With HSE06, we obtain for orthorhombic Ge7O16Ti (space group Cmmm) a theoretical band gap with spin-orbit coupling of 3.91 eV, a density of 5.97 g/cm³ and an energy above competing phases of 17 meV/atom. With r2SCAN, we obtain for hexagonal Ag2BPt2 (space group P63/mmc) a formation energy of -0.13 eV/atom. With r²SCANh, we obtain for CaBiGaTiO6 (space group Pc) an electronic permittivity of 5.40, a lowest optical vibration at Γ of 28 cm⁻¹ and a highest vibration at Γ, with the longitudinal shift of 760 cm⁻¹. Calculations on Na7As (space group P4/mmm) with r2SCAN yield a width of the hyperbolic range of photon energy of 0.00 eV, a chroma C* of 4, a lightness L* of 75, a redness a* of -1, a yellowness b* of 3 and a least plasma energy over polarisations of 2.30 eV. With HSE06 with independent particles, we obtain for rhombohedral Bi3LuO6 (space group R-3) (wavelength: 193) an absorption coefficient at 193 nm on HSE06's bands of 81.56 per μm, an electronic permittivity by independent particles on HSE06's bands of 4.84 and a Abbe number on HSE06's bands of 17.9. With PBEsol, we obtain for the (211) tetragonal H2IrMg surface (space group P4/mmm) a surface energy of 1.19 J/m2. With r2SCAN, we obtain for triclinic AlGe3Mo3Si2 (space group P1) a bulk modulus of 190 GPa. Calculations on BaWO3F2 (space group Pmmn) with HSE06 (remark: without LO-TO splitting) yield a highest zone-center phonon frequency of 993 cm-1. Calculations on monoclinic Al4La2O15Sr6 (space group Cc) (species: O2) with HSE06 yield an energy to give off O2 of 10.58 eV per molecule and a mass that the first step gives off as O2 of 1.9 %. With r²SCAN+U, we obtain for rhombohedral Mg2O8W3 (space group R3m) a density of 8.10 g/cm³. With HSE06, we obtain for orthorhombic Ca5In2P6 (space group Pbam) a theoretical least direct gap of 1.18 eV. With r2SCAN, we obtain for Ti2B2N (space group R-3m) a shear modulus of 214 GPa and a Young's modulus of 509 GPa.